compound; symmetry; theory; minimum magnesium–chlorine bond distance d_min [Å]; minimum plutonium–chlorine bond distance d_min [Å]; minimum indium–chlorine bond distance d_min [Å]
PuInMgCl6; P-31c, #163; r2SCAN+U; 2.52; 2.74; 3.20